Calculated properties

crystal & space group & functional & remark & energy of mixing from In4PAs3 and In4SbAs3 in the Cm structure [meV/atom] \\
\hline
monoclinic ordered InSb0.125P0.125As0.75 & No. 8 & r2SCAN+rVV10 & doubtful: it includes the strain energy of another functional's geometry & 5.147 \\